Computed values

RPBE//r2SCAN+rVV10 run on clean Ge(001)-(2×1), reaction P(SiH3)3(g) → P(SiH3)2* + SiH3* (dissociative adsorption; the two halves go to facing atoms of two dimer rows) at whichever two nearby dimer atoms give the lowest path (bare Ge and bare Ge), 2.56 nm² cell (remark: r2SCAN+rVV10 missed its lab check on barriers) finished: ΔE‡ (from the adsorbed state) = 0.30 eV, relative energy of the transition state (zero = separated reactants) = 0.16 eV, reverse barrier height E_b,rev = 0.51 eV
r2SCAN+rVV10 run on isolated W adatom on Al(111) whose top layer contains Ag at a fraction of 1/4 (remark: a lower site may have been missed; functionals disagree on its spin; the added element's arrangement is assumed) finished: d_TS(ad–Al), shortest, lowest-barrier hop = 2.42 Å, adatom z coordinate at the saddle point of the easiest hop, with the clean surface's topmost atom at z = 0 = 1.63 Å, magnitude of the adatom's Hirshfeld spin moment at the transition state of the lowest-barrier hop = 2.48 μ_B
ωB97M-V/SMD//B3LYP-D4 run on second intermediate in the aqueous cleavage of the Si-O bond of Si(OSiH3)(OH)2-OH (a cluster model of SiO2) by HF with HCl, 3 further explicit waters, etchant at 1 mol/L, its parts already together, associative path; at this point: adduct finished: Wiberg bond index of the Si–O bond to the leaving group = 0.41, IAO charge on the central Si atom = 1.93 e, IAO-derived partial atomic charge on the O being displaced = -0.71 e, WBI(Si–F, new bond) = 0.51
DFT-HSE06 run on monoclinic ZrO2, Al_Zr–Y_Zr, charge -1, spin 1/2, about C1 symmetry, nucleus: Zr with 7 O at 2.08 to 2.22 Å, 3.2 Å from the atom with the most spin (remark: this charge is never the stable one) finished: quadrupole interaction constant eQV_zz/h for zirconium-91 = -22.3 MHz, EFG asymmetry parameter η = 0.62, integrated spin magnetization in the atom's Voronoi volume = -0.005 electrons, atomic s spin population ρ_s (PAW sphere) = -0.001 electrons, N_d↑ − N_d↓ in the atom's PAW sphere = -0.003 electrons